Calculated properties

## ordered Mg0.4Hg0.2Zn0.4Te(11-20) slab (#160), 9.0 Å film
revPBE+D3(BJ) results
computed bandgap energy: 1.60 eV

## ordered LiTa0.5Nb0.5S3 (#146), neutral Nb on the Li site (site 2 of 2), 30-atom cell
DFT-LDA results
remark: doubtful
M_tot per cell: 0.494 μB
max. atomic spin moment ms: 0.193 μB